* VMoIr10 [No. 44]: vdW-DF-C09 (remark: doubtful: it includes the strain energy of another functional's geometry) energy of mixing from MoIr5 and VIr5 in the P-62m structure -0.400 meV/atom